* the reaction Zn(C2H5)2* → Zn(C2H5)* + C2H5* on Mo(110) precovered with 8.0 Cl per nm², 1.12 nm² cell: harmonic transition-state theory on rev-vdW-DF2 (remark: this method missed its lab check on clean surfaces' barriers; the saddle has no imaginary mode on a rigid slab; the layer rearranges into a higher form than its reference, and a lower one may exist; may be too fast, as any rise to the separated fragments isn't counted) log10 of the reaction probability per collision from the gas (300 °C, if the layer doesn't block it) -3.3